At the r²SCAN+rVV10 level, the band of the antisymmetric C-H stretch of CH3 bonded to N (2 modes per cell) at the reacting site before the step NMe2* + H* → HNMe2 (earlier: HNMe2 dissociates at a bond to H) on bare (111)-oriented Ir (1.0 nm² supercell) (remark: not checked against measurements) shows a surface-normal component of the infrared intensity per cell of 0.0 km/mol.
At the GGA-PBEsol level, the band of the O-H stretch of hydrogen-bonded OH bonded to Si (the 2nd highest in wavenumber of 4 such; one mode per cell) at the reacting site before the step Si-O-H* + HfCl4 → Si-O-HfCl3* + HCl (earlier: SiCl4 binds at O-H and loses Cl as HCl, then H2O replaces the grafted group's Cl with OH, releasing HCl (three times)) on alpha-cristobalite SiO2 (101) surface carrying 4.9 × 10¹⁴ single silanols/cm² (1.6 nm² supercell) (remark: not checked against measurements) shows a surface-normal component of the infrared intensity per cell of 39 km/mol.
According to r²SCAN+rVV10, the band of the bend of OH bonded to two Zn (mixed with the bend of OH bonded to Ga; bend of OH bonded to Al and In; the higher in wavenumber of 2 such; one mode per cell) at the reacting site before the step O-H* + O-AlCl2* → (O)2AlCl* + HCl (earlier: AlCl3 monomer binds at O-H and loses Cl as HCl) on amorphous InGaZnO4 with 6.9 OH per nm² (1.2 nm² cell) (remark: not checked against measurements; one small patch, and a learned potential made the glass; other bonds also changed, which the equation doesn't show) has a surface-normal component of the infrared intensity per cell of 3.1 km/mol.
According to rev-vdW-DF2, the band of the rock of CH3 bonded to Al (the lower in wavenumber of 2 such; one mode per cell) at the reacting site after the step AlMe3 → AlMe2* + Me* on bare (0001)-oriented Ru (1.0 nm² supercell) (remark: not checked against measurements; the product may have lower forms) has a surface-normal component of the infrared intensity per cell of 1.3 km/mol.
According to GGA-PBEsol, the band of the skeletal bend at C bonded to two C, Co and N (mixed with the skeletal bend at CH bonded to two C and Co; the 2nd highest in wavenumber of 3 such; one mode per cell) at the reacting site after the step aniline → NHPh* + H* (aniline dissociates at a bond to H) on bare (0001)-oriented Co (0.8 nm² supercell) (remark: not checked against measurements; the product may have lower forms) has a surface-normal component of the infrared intensity per cell of 0.9 km/mol.
According to r²SCAN+rVV10, the band of the Hf-O stretch of O bonded to C and Hf (mixed with the motion of the slab's own bonds; skeletal bend at Al bonded to six O; 2 modes per cell) at the reacting site after the step O-H* + Hf(OMe)4 → O-Hf(OMe)3* + MeOH on hydroxylated α-Al2O3(0001) with a bridging OH density of 15.3 nm⁻² (1.4 nm² supercell) (remark: not checked against measurements; the product may have lower forms; less sure, as it couples to atoms that were held) has a surface-normal component of the infrared intensity per cell of 18 km/mol.
According to GGA-PBEsol, the band of the antisymmetric As-H stretch of AsH2 bonded to Si (one mode per cell) at the reacting site after the step AsH3(g) → AsH2* + H* (at the two atoms of one dimer (bare Si and bare Si)) on clean Si0.25Ge0.75(001)-2×1 (2.5 nm² cell) (remark: not checked against measurements; the product may have lower forms) has a surface-normal component of the infrared intensity per cell of 1.3 km/mol.
According to GGA-PBEsol, the band of the antisymmetric C-H stretch of CH3 bonded to C (3 modes per cell) at the reacting site after the step O-H* + AlEt3 → O-AlEt2* + C2H6 on HfO2(-111) (monoclinic, hydroxylated, terminal OH 2.3/nm², bridging OH 2.3/nm²) (1.3 nm² supercell) (remark: not checked against measurements; the product may have lower forms) has a surface-normal component of the infrared intensity per cell of 32 km/mol.
At the rev-vdW-DF2 level, the band of the La-O stretch of O bonded to La and Mo (mixed with the antisymmetric La-O stretch of O bonded to three La and Mo; the lower in wavenumber of 2 such; 2 modes per cell) at the reacting site after the step MoO2Cl2 → MoO2Cl* + Cl* on clean h-La2O3(0001) surface (1.2 nm² supercell) (remark: not checked against measurements; the product may have lower forms) shows a surface-normal component of the infrared intensity per cell of 4.7 km/mol.
According to rev-vdW-DF2, the band of the in-plane vibration of H bonded to three Rh (the lower in wavenumber of 2 such; one mode per cell) at the reacting site before the step Et* + H* → C2H6 (earlier: C2H6 dissociates at a bond to H) on bare (111)-oriented Rh (1.0 nm² supercell) (remark: not checked against measurements) has a surface-normal component of the infrared intensity per cell of 0.0 km/mol.
At the r²SCAN+rVV10 level, the band of the C-H stretch of CH3 bonded to N (the lower in wavenumber of 2 such; 2 modes per cell) at the reacting site before the step NMe2* + H* → HNMe2 (earlier: HNMe2 dissociates at a bond to H) on bare (110)-oriented Mo (1.1 nm² supercell) (remark: not checked against measurements) shows a surface-normal component of the infrared intensity per cell of 12 km/mol.
At the r²SCAN+rVV10 level, the band of the antisymmetric N-H stretch of hydrogen-bonded NH2 bonded to Si (2 modes per cell) at the reacting site before the step N-H* + SiMe3(NMe2) → N-SiMe3* + HNMe2 on β-Si3N4(10-10) covered with NH2 (4.5 nm⁻²) and NH (4.5 nm⁻²) (1.3 nm² supercell) (remark: not checked against measurements) shows a surface-normal component of the infrared intensity per cell of 0.0 km/mol.
At the GGA-PBEsol level, the band of the rock of CH3 bonded to Si (mixed with the antisymmetric Si-C stretch of CH3 bonded to Si; the 2nd highest in wavenumber of 3 such; 2 modes per cell) at the reacting site after the step O-H* + SiMe3(NMe2) → O-SiMe3* + HNMe2 on Si(111) with a full monolayer of OH groups in on-top sites (1.2 nm² supercell) (remark: not checked against measurements; an idealized termination; the product may have lower forms) shows a surface-normal component of the infrared intensity per cell of 0.2 km/mol.